When N<sub>2</sub>H<sub>4</sub>(ad) on an Ir(211) slab preloaded with 1.6 C5H4Et groups per nm² (periodic surface cell of 1.82 square nanometres) is calculated with rev-vdW-DF2, the shortest N–Ir bond length between adsorbate and surface is 2.16 Å, the maximum N–H bond distance in the adsorbate is 1.04 Å and the N–N bond length in the adsorbate is 1.47 Å.